MgZnSi2P4 in I-4, tetragonal by r2SCAN+rVV10 → magnetization M 0.00 μ_B/atom
LiGeB6 in Cmce, orthorhombic by r2SCAN with the gap of HSE06, with independent particles → largest principal static electronic refractive index n(0) 2.79, Wemple–DiDomenico oscillator energy 6.3 eV
Cu2HgTiSe4 in P-42m, tetragonal, temperature: 300 by derived from AMSET without the carriers' screening of phonons (r2SCAN's bands fitted to HSE06's, with spin-orbit coupling), and from the phonons' Boltzmann equation (r2SCAN) → maximum p-type thermoelectric figure of merit at 600 K (κ_L scaled from 300 K) 0.8
CaBiTe4 in P-3m1, trigonal by HSE06 hybrid DFT → theoretical minimum direct energy gap 0.97 eV